First-principles data

Calculations on H<sub>3</sub>PO<sub>4</sub> attack on a Cd(OH)(H<sub>2</sub>O)<sub>2</sub>-SH cluster representing CdS with Cd–S bond rupture in aqueous medium (3 further explicit waters, etchant at 1 mol/L, an alternative to the lowest path found, a path on which the metal first binds the new group) with ωB97M-V/C-PCM//B3LYP-D4 (remark: this method missed its lab check; the metal has fewer neighbors than in many solids, so may react far more easily than its film; the metal may hold too few waters; ωB97M-V's barriers on metals are below measured ones) yield a free energy of activation ΔG<sub>act</sub> (25 °C, max. rise from reactants or any prior minimum) of 66.1 kJ mol⁻¹. Calculations on a substitutional K dopant in hexagonal zirconium in P6<sub>3</sub>/mmc with RPBE on r2SCAN geometries (remark: not checked against measurements) yield a heat of solution of K from bulk potassium of 3.42 eV. With DD-PBE0 on HSE06 geometries, we obtain for substitutional C on the O site complexed with substitutional Nb on the Hf site in monoclinic hafnium dioxide (charge 0, spin 1/2, on the O site with 4 Hf at a mean 2.20 Å, about C1 symmetry, nucleus: O with 3 Hf at 2.14 to 2.24 Å and 1 Nb at 2.23 Å, 2.53 Å from the atom with the most spin) (remark: this charge is never the stable one) an isotropic ¹⁷O hyperfine constant A<sub>iso</sub> of -28.3 MHz, an electron–nuclear dipolar coupling constant T for ¹⁷O (A∥ = A<sub>iso</sub> + 2T) of -11.1 MHz, an electric quadrupole interaction constant eQV_zz/h of O-17 of -1.58 MHz and a N↑ − N↓ in the atom's Voronoi cell of 0.068 electrons. Calculations on N-decorated O vacancy near the interface of amorphous HfO<sub>2</sub> on amorphous SiO<sub>2</sub> (0.3 Å into the amorphous HfO2 from interface 1) with HISS (remark: one site in one model; a lower structure may be missing; not checked against measurements) yield an energy gain on capture of a free N atom (positive if bound) without change of the charge state +2 of 0.98 eV, a binding energy of N relative to a free N atom (positive if bound), Fermi level at the VBM of amorphous HfO<sub>2</sub> of 0.98 eV and an E<sub>b</sub>(N) at E<sub>F</sub> = midgap of a-HfO<sub>2</sub> (vs. free N atom, E<sub>b</sub> > 0 means bound) of 4.78 eV. With PBEsol on HSE06 geometries, we obtain for substitutional Ga on the Ti site complexed with substitutional Ga on the Ti site in rutile titanium(IV) oxide in P4<sub>2</sub>/mnm (charge -1, spin 1/2, about C2 symmetry, nucleus: Ga with 6 O at 1.93 to 2.04 Å, part of the defect, 2.04 Å from the atom with the most spin, mean of 2 alike) (remark: this charge is never the stable one; the isotropic part lacks core polarization) an isotropic hf interaction constant a of ⁶⁹Ga of -55.9 MHz and an axial hyperfine coupling constant b of ⁶⁹Ga (with A∥ = a + 2b) of -0.52 MHz. Calculations on substitutional C on the N site complexed with substitutional Mg on the Al site in wurtzite aluminium nitride (charge +1, spin 1/2, about C1 symmetry, nucleus: Al with 4 N at 1.87 to 1.99 Å, 3.0 Å from the atom with the most spin) with PBEsol on HSE06 geometries (remark: this charge is never the stable one; the isotropic part lacks core polarization) yield a ²⁷Al Fermi contact coupling A<sub>iso</sub> of 26.8 MHz and an axial part b of the aluminum-27 hyperfine interaction (A∥ = A<sub>iso</sub> + 2b) of 2.93 MHz. Calculations on trigonal stannic sulfide in P-3m1 (1T polytype, in shear on (0001) along [-1100], other stresses relaxed) with r2SCAN+rVV10 (remark: the indices depend on the axes' setting, which may be turned 180° about c from the usual one) yield a d(Sn–S) of the most stretched bond at shear strain γ = 0% of 2.572 angstrom, a d(Sn–S) of the most stretched bond at shear strain γ = 1.4% of 2.574 angstrom, a d(Sn–S) of the most stretched bond at shear strain γ = 3.5% of 2.575 angstrom, a d(Sn–S) of the most stretched bond at shear strain γ = 7% of 2.578 angstrom, a d(Sn–S) of the most stretched bond at shear strain γ = 8.8% of 2.579 angstrom and a d(Sn–S) of the most stretched bond at shear strain γ = 10.5% of 2.580 angstrom. With r2SCAN, we obtain for Mn on In's site in zinc-blende InP in F-43m (net spin 4 μB at charge 0 and 5 μB at charge -1) (remark: depends on the cell's size; such values missed their lab check) a Franck–Condon relaxation energy in charge state 0 after a vertical transition from charge state -1 of 0.06 eV, a Huang–Rhys factor in charge state 0, starting from the geometry of charge state -1 of 3.5, an effective phonon energy ħΩ in charge state 0, along the 0/-1 configuration coordinate of 13 meV, a Franck–Condon relaxation energy in charge state -1 after a vertical transition from charge state 0 of 0.08 eV, a Huang–Rhys factor in charge state -1, starting from the geometry of charge state 0 of 4.0 and an effective phonon energy ħΩ in charge state -1, along the 0/-1 configuration coordinate of 15 meV. Calculations on the gas-phase dissociation Co(NH2)(cod) → Co(cod) + NH2 (cod: 1,5-cyclooctadiene) with ωB97M-V//ωB97X-D3(BJ) (remark: not checked against measurements; spin-contaminated) yield a bond cleavage energy at 0 K of 3.33 eV. With rev-vdW-DF2, we obtain for the SiBr<sub>2</sub>* → SiBr* + Br* step on ZrSi<sub>2</sub>(021) with Si termination and axes c < a < b (remark: this method missed its lab check) a barrier height from the adsorbed reactant to the transition state of 0.14 eV and an E<sub>TS</sub> relative to the gas-phase reactant of -2.24 eV. With LAK on r2SCAN geometries, we obtain for an O atom (bonded to 1 In and 2 Ga; 2.91 Å from the defect) at an O vacancy holding one H (charge -1; as H on metal; the missing O was bonded to 1 In, 2 Ga and 1 Zn; nearest metals Zn at 2.1 Å, In at 2.2 Å, Ga at 2.2 Å, Ga at 2.8 Å and Zn at 3.1 Å) in amorphous In-Ga-Zn oxide (In:Ga:Zn = 1:4:1) (remark: such values missed their lab check; a learned potential made the glass; it may ionize in a larger cell; metals trap two of the electrons, and in HSE06 such forms are almost never as stable as charge +1) a C_Q(¹⁷O) of 5.73 MHz. With binary-encounter-Bethe (BEB) theory on G0W0 levels//ωB97X-D3(BJ), we obtain for gaseous GaCl2(OPh) (name: dichloro(phenoxo)gallium) (remark: this method missed its lab check) a maximum total EI cross section of 24.1 Å². Calculations on WOF<sub>3</sub>I + HI → WOF<sub>2</sub>I<sub>2</sub> + HF (gas-phase protonolysis) with r2SCAN-D4//ωB97X-D3(BJ) (remark: the same calculation in ωB97M-V missed its lab check on transition metals' reaction enthalpies) yield an enthalpy change of the reaction at 298 K of 32.7 kJ mol⁻¹. With HSE06 on r2SCAN geometries, we obtain for a Zn atom (bonded to 4 O at 1.91 to 2.03 Å) in amorphous oxide with a metal composition of In:Ga:Zn = 1:2:1 (defect-free, quenched sample 8) (remark: such values missed their lab check; a learned potential made the glass) a ⁶⁷Zn quadrupole coupling C_Q (eQV_zz/h) of 31.2 MHz. With DD-PBE0 on HSE06 geometries, we obtain for substitutional Sn on the Ge site complexed with the Si vacancy in zinc-blende SiGe in F-43m (an ordered alloy, charge 0, spin 1, about C3v symmetry, nucleus: Si with 4 Ge at 2.40 Å, 5.99 Å from the atom with the most spin, mean of 6 alike) (remark: the ground state is unsure; probably depends on the cell's size) a N↑ − N↓ in the atom's Voronoi cell of 0.012 electrons. Calculations on the reaction RuH2(PF3)4* → RuH2(PF3)3* + PF3* on Al-terminated RuAl(100) precovered with 4.3 C2H5 per nm² (1.61 nm² cell) with rev-vdW-DF2 (remark: this method missed its lab check on clean surfaces' barriers; the barrier may be too high, as the path starts above the reactants' lowest state; the clean surface's value is doubtful) yield a change in apparent activation energy relative to the clean surface, both measured from the gas phase of 1.74 eV. With HSE06, we obtain for an O vacancy with one H inside, in amorphous InSiO (cation ratio In:Si = 14:1) (Fermi level at the conduction band minimum, against ½O2 and ½H2) (remark: a learned potential made the glass; not checked against measurements) a standard deviation of the defect formation energy across sites (q = +1) of 0.49 eV. With LC-ωPBE-D3(BJ)/SMD//B3LYP-D4 with no outer waters, we obtain for [Pt(C<sub>2</sub>H<sub>7</sub>NO)(H<sub>2</sub>O)<sub>2</sub>]²⁺ + C<sub>2</sub>H<sub>7</sub>NO = [Pt(C<sub>2</sub>H<sub>7</sub>NO)<sub>2</sub>]²⁺ + 2 H<sub>2</sub>O (aqueous) (ligand, in any protonation state: ethanolamine) (remark: the same calculation in ωB97M-V/SMD missed its lab check; the method's mean absolute error on like measurements is 10.4 log units) a common logarithm of the equilibrium binding constant at 25 °C of 18.4. Calculations on a primary knock-on nitrogen atom in hexagonal gallium mononitride in P6<sub>3</sub>mc (wurtzite structure, bonded to 4 Ga, 192-atom cell at 0 K, kicked about 3° off the line of one of its bonds, away from that neighbour, 68° from pointing at a bonded neighbour, 107° from the c axis, on a line that passes 1.4 Å from the N atom 4.3 Å ahead, one trajectory after a recoil of 17.2 eV) with r2SCAN (remark: not checked against measurements) yield a maximum potential energy along the trajectory relative to the perfect crystal of 13.93 eV. With HSE06 on r2SCAN geometries, we obtain for a Zn atom (bonded to 4 O at 1.95 to 2.02 Å) (the lower in coupling of 2 such) in amorphous In-Zn mixed oxide with a molar In-to-Zn ratio of 1:2 (defect-free, quenched sample 7) (remark: such values missed their lab check; a learned potential made the glass) a ⁶⁷Zn quadrupole coupling C_Q (eQV_zz/h) of -12.3 MHz. With r2SCAN + T-matrix and Boltzmann transport, we obtain for interstitial Co in elemental silicon-I (charge +1, 2 unpaired electrons, no free-carrier scattering, 1e20 defects/cm³) (remark: this method missed its lab check on dopants that give free carriers; leaves out scattering by the defect's spin or reorientation) an average phonon-defect relaxation rate 1/τ at 1 THz, force-constant change only of 0.0011 ns⁻¹, an average phonon-defect relaxation rate 1/τ at 1.5 THz, force-constant change only of 0.0077 ns⁻¹, an average phonon-defect relaxation rate 1/τ at 2 THz, force-constant change only of 0.040 ns⁻¹, an average phonon-defect relaxation rate 1/τ at 3 THz, force-constant change only of 0.93 ns⁻¹, an average phonon-defect relaxation rate 1/τ at 4 THz, force-constant change only of 13 ns⁻¹ and an average phonon-defect relaxation rate 1/τ at 6 THz, force-constant change only of 27 ns⁻¹. With r2SCAN+rVV10, we obtain for a gain peak (mostly the symmetric C-H stretch of CH3 bonded to N) in the infrared difference spectrum (after less before, reacting groups only, field normal to the surface, 20 cm-1 line width) of the step Mg-O-H* + Hf(NMe2)4 → Mg-O-Hf(NMe2)3* + HNMe2 (earlier: MgCp2 binds at O-H and loses Cp as CpH, then H2O replaces the grafted group's Cp with OH, releasing CpH) on OH-terminated α-cristobalite SiO<sub>2</sub>(101) with 4.9 single Si-OH groups per nm² (1.6 nm² cell) (remark: such values missed their lab check in r2SCAN+rVV10; other bonds also changed, which the equation doesn't show; the product may have lower forms) an ω<sub>harm</sub> of 2936 cm^-1. With RPBE on r2SCAN geometries, we obtain for Fe on Mo's site in MoC in P-6m2 (rich limits set by the pure elements or spontaneous vacancies, ignoring other compounds) (remark: not checked against measurements) a heat of solution of bulk iron at the Mo-rich limit of 1.70 eV and a heat of solution of bulk iron at the C-rich limit of 1.34 eV. With HSE06+D3(BJ), we obtain for an O dangling bond (backed by two Al) with F in place of the O near the interface of amorphous Al2O3 on monolayer WSe2 (1.5 Å into the amorphous Al2O3 from interface 1) (remark: one site in one model; not checked against measurements) a passivation reaction energy (negative if exothermic) exchanging atoms with F2 molecules and O2 molecules (Fermi level at mid-gap of monolayer WSe2) of -2.23 eV. With harmonic transition-state theory on RPBE//rev-vdW-DF2, we obtain for the reaction Pt(CH3)3(Cp)* → Pt(CH3)2(Cp)* + CH3* on Si-terminated PtSi(011) (axes b < a < c) precovered with 15.8 Si per nm² (1.58 nm² cell) (remark: the surface itself rearranges; the search may have missed a lower arrangement of the layer; may be too fast, as any rise to the separated fragments isn't counted; the reactant is unbound in this method, so this means little) a log10 k<sub>f</sub>(200 °C) in s⁻¹ of 7.0, a log10 k<sub>f</sub>(300 °C) in s⁻¹ of 8.0 and a log10 k<sub>f</sub>(400 °C) in s⁻¹ of 8.8. With rev-vdW-DF2, we obtain for Ti(CH3C(CH3)O) adsorbed on Si/Ti-terminated Ti5Si3(0001) a q<sub>ads</sub> (Bader) of -0.05 e, an adsorbate-induced work function change, one adsorbate per 1.44 nm² of -0.63 eV and a highest unscaled harmonic adsorbate frequency ω<sub>max</sub> of 3033 cm^-1. Calculations on the gas-phase protolysis SiCl(CH3)3 + CH3C(O)OH → SiCl(CH3)2(OC(CH3)(O)) + CH4 with PW6B95-D3(BJ)//ωB97X-D3(BJ) (remark: the same calculation in ωB97M-V missed its lab check on activation energies) yield a Δ‡H at 298 K (singlet PES, referenced to separated reactants) of 140.7 kJ mol⁻¹. With ωB97X-D3(BJ), we obtain for the saddle point of the gas-phase MoI<sub>4</sub> + CH<sub>3</sub>CH(CH<sub>3</sub>)OH → Mo(CH<sub>3</sub>CH(CH<sub>3</sub>)O)I3 + HI protolysis step (triplet path) a breaking Mo–I bond length of 2.91 angstrom, a Mayer bond order of the breaking Mo–I bond of 0.55, a breaking H–O bond length of 1.47 angstrom, a Mayer bond order of the breaking H–O bond of 0.16, a bond-forming Mo···O distance of 1.91 angstrom and a MBO(Mo···O) for the bond being formed of 0.80. Calculations on O vacancy near the amorphous SiO<sub>2</sub>/amorphous InGaZnO<sub>4</sub> interface (model 2) (5.7 Å into the amorphous SiO2 from interface 2) with TASK (remark: one site in one model; one charge is only metastable; includes a wider rearrangement of the stack; the same calculation in HSE06 missed its lab check) yield a +2/+1 trap level above the valence band edge of amorphous InGaZnO<sub>4</sub> of 3.34 eV and a +2/0 trap level above the valence band edge of amorphous InGaZnO<sub>4</sub> of 2.77 eV. Calculations on Si/Ti-terminated C54-TiSi<sub>2</sub>(131) (axes a < b < c) with adsorbed cyclo[CH<sub>2</sub>CH<sub>2</sub>CH<sub>2</sub>CH<sub>2</sub>CH<sub>2</sub>CH] with rev-vdW-DF2 (remark: this method missed its lab check) yield a ΔE<sub>f</sub> [CH<sub>4</sub>(g)/H<sub>2</sub>(g) reference] of 3.47 eV. Calculations on GaAlAs<sub>2</sub> (P-4m2) doped with beryllium to 6.8×10²⁰ cm⁻³ (6.25% of the gallium sites) (ordered alloy, periodic array of neutral dopants, at the undoped r2SCAN lattice, no spin-orbit coupling) with HSE06 on r2SCAN geometries (remark: not checked against measurements) yield a no. of itinerant holes per dopant atom of 1 and a calculated undoped band-gap energy E<sub>g0</sub> of 1.825 eV. Calculations on the reaction Cu(C2H5)* → Cu vacancy + Cu(C2H5)(g) at a top Cu atom (originally bonded to 3 Cl) on CuCl(110) surface (1.60 nm² cell) with rev-vdW-DF2//r2SCAN+rVV10 (remark: not checked against measurements; the whole slab distorted, so it may not be the real surface) yield an energy required for desorption of the etch product of 2.11 eV.